face-centered cubic Cd, (111) face, film 22.7 angstroms in thickness by PW91 (remark: doubtful: the k-mesh, or the interpolation on it, may be too coarse) => N(E) within ~0.2 eV of EF 0.304 states/eV per atom
AgInS2 (P3m1), Ti substituting for In, 1 in 9 by HSE06 => total magnetization of the cell 0.750 μB, maximum local spin moment 0.514 μB
AgBiPCl, ultrathin sheet, +1% in-plane biaxial strain by WC (remark: doubtful) => ionization potential 4.04 eV
Ba2FeTaO6 (P4/mmm), H substituting for O (next to 2 Fe), 16.7% H by LDA => N(E) within ~0.4 eV of EF 0.358 states/eV per atom, spin polarization near the Fermi level -54.97 %
ScNbO4 (I41/a) by vdW-DF => cell volume per atom 11.6 Å3/atom
galena (PbS) (No. 225), (110) face, film 10.6 angstroms in thickness by PET-MAD-S 1.6 (machine-learned potential) => γ_surf 0.54 J m⁻²
Zr4Nb2C3N3 (No. 6) by r2SCAN+rVV10 (remark: doubtful: it includes the strain energy of another functional's geometry) => formation energy -1.43 eV atom⁻¹
PbZrSn2O8 (Cmm2) by PBE (remark: doubtful: it includes the strain energy of another functional's geometry) => energy of mixing ΔE_mix (reference states: PbSn3O8 and PbZr3O8, both in space group Cmmm) 9.078 meV per atom